Calculated properties

Na2ReBr6 in R-3; r²SCAN+rVV10; volumetric mass density: 4.63 g/cc; energy relative to competing phases: -22 meV atom⁻¹; cohesive energy (E_coh): 3.14 eV atom⁻¹
Ba2Mn2As2O in P63/mmc; HSE; theoretical band-gap energy: 1.61 eV
orthorhombic RbNa₃Hg₄ in Pmma, (111) face; r²SCAN; γ_surf: 0.31 J m⁻²
orthorhombic CuZn₃InS₅ in C222₁; r²SCAN+rVV10; ΔE_f: -0.83 eV atom⁻¹
monoclinic LiYO2 in P21/c; r²SCAN0; theoretical smallest direct gap: 6.91 eV; volumetric mass density: 4.15 g/cc; energy relative to competing phases: 17 meV atom⁻¹; vs measured: LiYO2 (phase not stated): density = 4.12 g/cm³
monoclinic Ti₃Fe₅P₄ in Pm, (101̄) face; r²SCAN; γ_surf: 2.12 J m⁻²
cubic Rh in Pm3̄m; r²SCAN; magnetization M: 0.00 Bohr magnetons per atom
orthorhombic Hf₂ZrN₄ in Cmcm; HSE; theoretical smallest direct gap: 1.00 eV; theoretical band gap with SOC: 0.74 eV
triclinic Bi₄Ta₂O₁₁ in P1̄; HSE; BTE-calculated a-axis lattice thermal conductivity κ_L at T = 300 K at the HSE06 level: 1.44 W/m·K; lattice thermal conductivity κ_b at 300 K from HSE06 BTE calculations: 1.87 W/m·K; lattice part of the thermal conductivity parallel to c at 300 K (Boltzmann transport theory, HSE06 hybrid DFT): 1.27 W/m·K; phonon mean free path at 50% cumulative lattice thermal conductivity at 300 K (BTE, HSE06): 9.4 nm; direction-averaged LTC in the isotopically pure limit at 300 K (phonon BTE at the HSE06 level): 1.52 W/m·K; HSE06-BTE ratio of four-phonon to total scattering for heat-conducting modes at T = 300 K: 14.3 %
Ba4CaCu2V4F28 in C2; r²SCAN+U (remark: without LO-TO splitting); highest phonon wavenumber at q = 0 (without LO–TO splitting): 679 1/cm
hexagonal Zr₆ZnSb₂ in P6̄2m; r²SCAN; atomic volume: 22.0 Å3/atom
rutile MgF₂; r²SCAN; mean sound velocity (Debye average): 4.56 km s⁻¹; maximum speed of sound in any direction: 8.34 km s⁻¹; lowest elastic wave velocity along any direction: 2.75 km s⁻¹; characteristic acoustic impedance of the polycrystalline material: 23.8 MRayl; minimum lattice thermal conductivity at 300 K (Cahill model): 1.39 W/m·K